Calculated properties

At the r²SCAN+rVV10 with HSE06 band edges level, a monoclinic MoO2(10-1)/AlSb(110) stack (remark: this method failed a lab check: a barrier's change between two metals on one substrate) shows an n-SBH of 0.96 eV and a p-SBH of 0.60 eV.